| Formula | Space group | System | Method | Result |
|---|---|---|---|---|
| BaSrPdAg | Amm2 | -2% biaxial strain in the (001) plane | GGA-PBEsol | wavenumber of the lowest-lying optical phonon at the Brillouin zone centre (negative if imaginary) 64.90 cm⁻¹ |
| Cu2InAlSe4 | I-4 | +0.75% biaxial strain in the (001) plane | GGA-PBEsol | wavenumber of the lowest-lying optical phonon at the Brillouin zone centre (negative if imaginary) 57.93 cm⁻¹ |
| Cd4LaY | F-43m | - | r²SCAN | wavenumber of the lowest-lying optical phonon at the Brillouin zone centre (negative if imaginary) 60.82 cm⁻¹ |
| Cu2CdSiSSe3 | Cm | +1.6% uniaxial strain along [100] | r²SCAN | wavenumber of the lowest-lying optical phonon at the Brillouin zone centre (negative if imaginary) 49.17 cm⁻¹ |
| Cd2Ga2O5 | R3m | - | r²SCAN | wavenumber of the lowest-lying optical phonon at the Brillouin zone centre (negative if imaginary) 33.92 cm⁻¹ |
| CsYSeTe | R3m | - | PET-MAD-S 1.6 (machine-learned potential) | wavenumber of the lowest-lying optical phonon at the Brillouin zone centre (negative if imaginary) 54.12 cm⁻¹; directionally averaged lattice thermal conductivity κ_L at 300 K 1.921 W m-1 K-1; lattice thermal conductivity perpendicular to the c axis at 300 K 2.309 W m-1 K-1; κ_L along the c axis at 300 K 1.144 W m-1 K-1; directionally averaged lattice thermal conductivity at 300 K without isotope scattering 1.929 W m-1 K-1 |
| ScSnTe | P4/nmm | at 4 GPa | r²SCAN | wavenumber of the lowest-lying optical phonon at the Brillouin zone centre (negative if imaginary) 48.84 cm⁻¹ |
| RbBTiO4 | F-43m | - | GGA-PBEsol | wavenumber of the lowest-lying optical phonon at the Brillouin zone centre (negative if imaginary) 59.51 cm⁻¹; one-third of the trace of the high-frequency dielectric tensor 3.259; mean long-wavelength refractive index 1.805; birefringence n_∥ − n_⊥ relative to the optic axis 0.000 |
| Sc2HgIn | Fm-3m | - | HSE | wavenumber of the lowest-lying optical phonon at the Brillouin zone centre (negative if imaginary) 91.32 cm⁻¹ |
| Ti3C2Ta | P63/mmc | - | HISS | wavenumber of the lowest-lying optical phonon at the Brillouin zone centre (negative if imaginary) 23.90 cm⁻¹ |
| CaAl2Si2-type BaMg2As2 | - | - | r²SCAN | wavenumber of the lowest-lying optical phonon at the Brillouin zone centre (negative if imaginary) 90.91 cm⁻¹; directionally averaged lattice thermal conductivity κ_L at 300 K 6.630 W m-1 K-1; lattice thermal conductivity perpendicular to the c axis at 300 K 7.163 W m-1 K-1; κ_L along the c axis at 300 K 5.562 W m-1 K-1; directionally averaged lattice thermal conductivity at 300 K without isotope scattering 6.717 W m-1 K-1 |
| Cu4Pt | C2/m | - | SevenNet-l3i5 (machine-learned potential) | wavenumber of the lowest-lying optical phonon at the Brillouin zone centre (negative if imaginary) 115.5 cm⁻¹ |